First-principles data

| compound | case | method | remark | peak cross-section of the O K-edge absorption (1st of 3 peaks) [Mb] | peak cross-section of the O K-edge absorption (2nd of 3 peaks) [Mb] | peak cross-section of the O K-edge absorption (3rd of 3 peaks) [Mb] |
|---|---|---|---|---|---|---|
| amorphous In-Ga-Zn oxide (In:Ga:Zn = 1:3:6) | O atom (neighbours Ga at 1.90 Å (which has 4 O), Zn at 1.97 Å (4 O), Zn at 2.02 Å (4 O), Zn at 2.09 Å (4 O); 1.88 Å from the defect) at an O vacancy (charge +2; the missing O was bonded to 1 Ga and 2 Zn; nearest metals Zn at 1.8 Å, Ga at 2.4 Å, Zn at 2.5 Å, Zn at 2.7 Å and Ga at 2.8 Å), 1 eV broadening, energy scale calibrated to ZnO's measured peak | r²SCAN with half a core hole | not checked against measurements; a learned potential made the glass; includes a lasting rearrangement of the glass | 1.17 | 1.20 | 0.84 |